At the TM level, orthorhombic W3SnSe4Te4 (Pmm2) (fixed W3VSe4Te4 cell) shows an electronic density of states near the Fermi level (within about 0.4 eV) of 0.379 states/eV per atom. At the r2SCAN level, orthorhombic Rb3TaSe2Po2 (Fmm2) shows a min. optical phonon freq. at Γ (imag. as negative) of 34.15 cm^-1, an average electronic part of the relative permittivity of 4.265 and a directionally averaged long-wavelength refractive index of 2.065.